{"compound": "ruthenium aluminide", "space_group": "Pm3̄m", "system": "decohesion at a (110) layer of silicon atoms substituting for ruthenium, 1.99 Si per nm² or 1 per 4 primitive cells of the plane, neutral cell, cut between atomic planes 2.11 Å apart, with Ru and Al outermost on both sides", "method": "r2SCAN meta-GGA", "remark": "not checked against measurements; r2SCAN probably overstates the clean faces' magnetism", "change in the rigid work of separation per Si atom (from the pure crystal's) [eV]": -1.13, "peak traction (in rigid separation) [GPa]": 32.9, "relative change in the peak traction (from the pure crystal's) [%]": -6.9}